compound	space group	system	functional	result
In3Ga2AlP2As4	No. 1	-	r²SCAN	direction-averaged hole mass mh (harmonic mean) 0.218 mₑ; highest Gamma-point phonon wavenumber of the calculated cell 392.3 cm-1; excess enthalpy over a mechanical mixture of R3 Ga5AlP2As4 and R3 In5AlP2As4 9.752 meV atom⁻¹
S	No. 20	(001) in-plane biaxial strain of +0.75%	rev-vdW-DF2	E_strain -0.067 meV atom⁻¹; average in-plane normal stress (+ tensile, − compressive) 0.186 GPa
Ag3Ga2	No. 164	-	LDA	formation enthalpy 0.0 eV per atom
SnReS3Se	No. 156	-	vdW-DF3-opt1	atomic volume 20 Å^3/atom